We ran r2SCAN+rVV10 on a polar o-phase (Pca21) Hf0.5Zr0.5O2 (111) film with 8 layers of metal ions and vacuum on both sides (polar axis along c, alternating Hf and Zr planes, 4 H2O adsorbed on each surface and 1 H⁺ transferred from the positive to the negative surface per 45 Å² cell) (remark: not checked against measurements) and found that its mean cation Bader charge in cation layer 1 (counted from the polarization's positive face) is 2.67 e, its mean cation Bader charge in cation layer 2 (counted from the polarization's positive face) is 2.68 e, its mean cation Bader charge in cation layer 3 (counted from the polarization's positive face) is 2.67 e, its mean cation Bader charge in cation layer 4 (counted from the polarization's positive face) is 2.67 e, its mean cation Bader charge in cation layer 5 (counted from the polarization's positive face) is 2.67 e and its mean cation Bader charge in cation layer 6 (counted from the polarization's positive face) is 2.67 e.
When a slab model of the monoclinic HfO2 (-111) surface (P21/c, free-standing, 5 cation layers) (p(2×1) cell, clean slab) is calculated with r2SCAN+rVV10 (remark: not checked against measurements), the mean cation Bader charge in cation layer 1 (counted from the surface, mean of both faces) is 2.62 e, the mean cation Bader charge in cation layer 2 (counted from the surface, mean of both faces) is 2.66 e and the mean cation Bader charge in cation layer 3 (counted from the surface, mean of both faces) is 2.66 e.
When a polar o-phase (Pca21) ZrO2 (110) film with 8 layers of metal ions and vacuum on both sides (polar axis along c, 1 HCl adsorbed on each surface per 37 Å² cell) is calculated with r2SCAN+rVV10 (remark: not checked against measurements), the mean cation Bader charge in cation layer 1 (counted from the surface, mean of both faces) is 2.64 e, the mean cation Bader charge in cation layer 2 (counted from the surface, mean of both faces) is 2.68 e, the mean cation Bader charge in cation layer 3 (counted from the surface, mean of both faces) is 2.68 e and the mean cation Bader charge in cation layer 4 (counted from the surface, mean of both faces) is 2.68 e.